Computed values

AuCu7Sn8 (P2/m), neutral missing copper atom (site 4 of 5), calculated in a cell of 32 atoms | r2SCAN | N(E) within ~0.4 eV of E_F: 0.326 states/eV per atom
IrRhCo2(100) slab (I-4m2), 3.6 Å thick film | HSE06 | net magnetization: 1.63 μB per atom
V5Cu (C2/m), zinc incorporated on the copper sublattice, 1 of 4 replaced | r2SCAN | N(E) within ~0.4 eV of E_F: 1.110 states/eV per atom
CuBi (Pmma), free-standing 2D crystal, 2 ML | r2SCAN+D4+SOC (remark: doubtful) | N(E) within ~0.2 eV of E_F: 0.231 states/eV per atom
InAl4P4As (R3m), (11-20) surface, 7.9 Å film | optB86b-vdW (remark: doubtful: it includes the strain energy of another functional's geometry) | surface energy σ: 0.95 J m-2
TiNiGe, (110)-oriented film, roughly 8 angstroms thick, using the ordered phase's crystallographic axes | HSE06 | electron affinity (EA): 3.83 eV
CaAl2SiO6 (Cc) | PBEsol | calculated maximum gap around the Fermi energy: 4.737 eV | calculated occupied-unoccupied gap: 4.737 eV
rhombohedral BaTiO3 (R3m), Mg substituting for Ba, 1 in 9 | HSE06 | calculated maximum gap around the Fermi energy: 4.120 eV | calculated occupied-unoccupied gap: 4.120 eV; vs experiment: undoped BaTiO3 (P4mm): band gap 3.1 eV (single crystal)
Ruddlesden-Popper barium orthostannate, yttrium incorporated on the barium sublattice, 1 of 10 replaced | r2SCAN (remark: doubtful: a missing or small moment may come from starting with too little spin, or none) | calculated maximum gap around the Fermi energy: 2.697 eV | calculated occupied-unoccupied gap: 0.000 eV
platinum(II,IV) oxide(111) slab (Pm-3n), 4.8 Å thick film | r2SCAN | average nearest-neighbor distance: 1.937 Å | extent of the slab's atomic coordinates along the surface normal: 3.459 Å | minimum atomic pair distance r_min: 1.907 Å
ZrPtSi2 (Cmcm) | r2SCAN | heat of formation: -0.89 eV atom⁻¹
YScSb (P4/nmm), (100) surface, 8.6 Å film | MS-PBEl | workfunction: 3.40 eV